Simulation summary

compound; symmetry; system; functional; remark; result
ordered Nb0.375Ta0.625; P4/mmm; at the lattice parameters of V3Ta5; DFT-r2SCAN; doubtful; extinction coefficient at 589 nm 3.033
ordered Sr2AlGeAs0.5P0.5; Pm; -; mTASK; doubtful; extinction coefficient at 589 nm 0.791
Hg3BeS2Se2; Cmm2; -; DFT-r2SCAN; doubtful: two programs disagree under PBEsol; extinction coefficient at 589 nm 0.511
MoS2; P-6m2; -; B3PW91; doubtful; extinction coefficient at 589 nm 0.000
ordered In0.8Al0.2P0.8Sb0.2; Imm2; 2 GPa; DFT-r2SCAN; doubtful; extinction coefficient at 589 nm 0.282
ordered In0.25Ga0.75P0.25Sb0.75; Amm2; (100) plane strained biaxially by +3%, remaining dimensions unchanged; DFT-PBEsol; doubtful; extinction coefficient at 589 nm 1.696
Ti3Ta5; P4/mmm; -; DFT-r2SCAN; doubtful; extinction coefficient at 589 nm 2.237
Ta2HfVC3; Cm; -; DFT-PBEsol; doubtful: two programs disagree under PBEsol; "extinction coefficient at 589 nm 2.966; extinction coefficient at 193 nm 2.221"
ordered Ga0.8Al0.2P0.4As0.6; Imm2; under biaxial strain of -2.4% in the (010) plane; DFT-r2SCAN; doubtful; extinction coefficient at 589 nm 0.071
Pt5Cd; Cmmm; -; DFT-PBEsol; doubtful: two programs disagree under PBEsol; "extinction coefficient at 589 nm 4.385; refractive index at 193 nm 1.683"
ZnGeP2; Fdd2; -; DFT-r2SCAN; doubtful: two programs disagree under PBEsol; extinction coefficient at 589 nm 0.106
Cu6Sn2BiSb; P-6m2; -; DFT-PBEsol; doubtful; extinction coefficient at 589 nm 4.624
Ru3Co2Al5; P2/m; -; DFT-PBEsol; doubtful: two programs disagree under PBEsol; extinction coefficient at 589 nm 2.704
Y2Zn17; R-3m; under biaxial strain of +2.4% in the (0001) plane; DFT-r2SCAN; doubtful; extinction coefficient at 589 nm 4.319
Lu2S3; Pnma; -; r²SCAN+D3(BJ); doubtful; extinction coefficient at 589 nm 0.192
TiP-type HfAs; -; -; DFT-PBEsol; doubtful: two programs disagree under PBEsol; extinction coefficient at 589 nm 2.879
ordered Sr0.5Ca0.5Se2; P4/nbm; -; DFT-PBEsol; doubtful: two programs disagree under PBEsol; extinction coefficient at 589 nm 1.092
H4CuO2F2; C2/m; -; HSE12s; -; "extinction coefficient at 589 nm 0.000; extinction coefficient at 193 nm 0.000"
ordered W0.75Mo0.25O3; I4mm; +2.4% uniaxial deformation along [100]; PBE0; doubtful; extinction coefficient at 589 nm 0.001
BaBi2S4; Cmcm; -; DFT-HSE06; doubtful; extinction coefficient at 589 nm 0.115
TaV2Ge2; P4/mbm; -; DFT-PBEsol; doubtful: two programs disagree under PBEsol; extinction coefficient at 589 nm 3.117
ordered PbS0.25Se0.5Te0.25; Cccm; -; DFT-PBEsol; doubtful; extinction coefficient at 589 nm 3.845
ε-FeSi; P213; -; DFT-r2SCAN; doubtful: two programs disagree under PBEsol; extinction coefficient at 589 nm 2.286
InGa3AsSb3; Amm2; -; DFT-PBEsol; doubtful; extinction coefficient at 589 nm 1.823